DFT results

At the r2SCAN level, Ba2CoH6 (Fm-3m) shows a formation energy per atom of -0.55 eV per atom. At the r2SCAN level, CoRh (P4/mmm) shows a formation energy per atom of 0.02 eV per atom. At the r2SCAN level, NaSrYH6 (P-6) shows a formation energy per atom of -0.60 eV per atom. According to HSE06, In3AlN4 (Cm) has a formation energy per atom of -0.26 eV per atom. At the r²SCAN+rVV10 level, Pb3SnTe4 (R-3m) shows a formation energy per atom of -0.43 eV per atom. At the r²SCAN+rVV10 level, Rb2Th2Te5 (Cmce) shows a formation energy per atom of -1.45 eV per atom. At the HSE06 level, orthorhombic LaYO3 shows a formation energy per atom of -3.59 eV per atom. According to r2SCAN, Rb2Ca(TeO3)2 (R-3m) has a formation energy per atom of -1.84 eV per atom. According to r²SCAN+rVV10, HgCdO2 (C2/m) has a formation energy per atom of -0.89 eV per atom. According to r2SCAN, PbSiF6 (R-3) has a formation energy per atom of -3.13 eV per atom. At the r²SCAN+rVV10 level, NaZn2GaSe4 (I-4) shows a formation energy per atom of -0.84 eV per atom. According to r2SCAN, Ti8Sb (I4/mmm) has a formation energy per atom of -0.15 eV per atom. At the HSE06 level, Ni2Mo3O8 (P63mc) shows a formation energy per atom of -1.80 eV per atom. According to r2SCAN, Na3AlF6 (Immm) has a formation energy per atom of -3.33 eV per atom. Experiment gives Na3AlF6 (α, P21/c) a formation enthalpy of -3309.5 kJ/mol (298 K). According to PBEsol, Ti5In4Al (P4/mmm) has a formation energy per atom of -0.25 eV per atom. At the r²SCAN+rVV10 level, MgGa2SiAs4 (I-42m) shows a formation energy per atom of -0.41 eV per atom. At the r2SCAN level, hexagonal BaFeO3 shows a formation energy per atom of -2.24 eV per atom. At the r2SCAN level, Zr5Sn3O (P63/mcm) shows a formation energy per atom of -1.14 eV per atom. At the r2SCAN level, Zn2TeO5 (Cmcm) shows a formation energy per atom of -1.34 eV per atom. At the r2SCAN level, Th3Si4 (Immm) shows a formation energy per atom of -0.68 eV per atom. According to r2SCAN, YPd3S4 (Pm-3n) has a formation energy per atom of -1.05 eV per atom. At the r2SCAN level, Hf3GaN (Pm-3m) shows a formation energy per atom of -0.82 eV per atom. At the r²SCAN+rVV10 level, SrH2Cl4 (Fdd2) shows a formation energy per atom of -1.56 eV per atom. According to r2SCAN, Sr2NiRh2 (Cmce) has a formation energy per atom of -0.20 eV per atom.